r2SCAN meta-GGA predicts that a V_Fe[0] center (next to 11 Fe and 3 Sn) in Fe₅Sn in P3̄m1 (supercell size: 36 atoms) has a near-Fermi-level density of states (DOS, window half-width ≈ 0.4 eV) of 0.516 states/eV per atom, a spin polarization P close to the Fermi level of -31.66 %, a net spin magnetic moment per cell of 74.15 Bohr magnetons and a maximum atom-resolved spin moment of 2.975 Bohr magnetons.
DFT (PBEsol) predicts that a (100) slab of Au₂Ag in Cmcm (t_film = 8.2 Å) has a near-Fermi-level density of states (DOS, window half-width ≈ 0.2 eV) of 0.300 states/eV per atom.
DFT (PBEsol) predicts that a (101̄0) slab of MnNi₃Ga₂ in P3̄m1 (t_film = 3.5 Å) has a net magnetic moment μ of 0.7 μ_B/atom.
DFT-LDA gives a (001) film of TiTaSn (about 7 Å thick, with Sb for the outermost Sn) a calculated bandgap of 0.0 eV.
HSE12 predicts that the (100) surface of Cu8Si in I4/mmm (11.3 Å film) (remark: doubtful: it includes the strain energy of another functional's geometry) has a surface formation energy of 1.5 J m-2.
r2SCAN meta-GGA predicts that Zr₂ZnSi in Amm2 has a mean atomic volume of 18 A^3/atom.
r2SCAN meta-GGA predicts that a V_Al[0] center in In₂AlP₃ in C222₁ (supercell size: 24 atoms, reference: pure elements) has a formation enthalpy of 5.4 eV.
OFR2 gives Ti₂Cr₂C₃ in C2/m (remark: doubtful: it includes the strain energy of another functional's geometry) a formation enthalpy of -0.6 eV atom⁻¹.
DFT (PBEsol) predicts that a Hᵢ[0] center in TaCo₆Al in P6̄m2 (supercell size: 24 atoms, reference: pure elements) has a formation enthalpy of -0.4 eV.
HSE06 hybrid DFT predicts that a (100) slab of CoTi₂Si₂ in P4/mbm (t_film = 11.8 Å) has a workfunction of 4.0 eV.
DFT-LDA gives CaIrSn in P4/nmm a near-Fermi-level density of states (DOS, window half-width ≈ 0.2 eV) of 0.491 states/eV per atom.
HSE06 hybrid DFT predicts that a (100) slab of Mn₂CoNi in I4̄m2 (t_film = 5.2 Å) has a maximum atom-resolved spin moment of 4.081 Bohr magnetons.
optB88-vdW gives Pd substituting for Rh (site 1 of 2) in RuRh4Pt7 in P-3m1 (6.25% Pd) a near-Fermi-level density of states (DOS, window half-width ≈ 0.4 eV) of 1.534 states/eV per atom.
BLYP gives the (110) surface of BaSrZnP2 in Cmc21 (8.2 Å film) an E_vac − E_CBM of 0.5 eV.
HISS predicts that a (110) slab of MnNi₂Zn in Fm3̄m (t_film = 6.0 Å) has a workfunction of 4.3 eV.
HSE06 hybrid DFT predicts that a Ti_Hf center in ordered Hf₀.₂₅Zr₀.₇₅N in P6̄m2 (1-in-4 replacement) has a near-Fermi-level density of states (DOS, window half-width ≈ 0.4 eV) of 0.211 states/eV per atom.